Q: What does r2SCAN+rVV10 give for a Na interstitial defect (Na_i) in CdMg3Te4 in P-43m, #215 (chemically ordered alloy) (remark: the guest may have taken a host atom's site; this charge state isn't settled)?
A: The QTAIM charge of the Na atom with the defect in the -1 charge state is 0.82 e.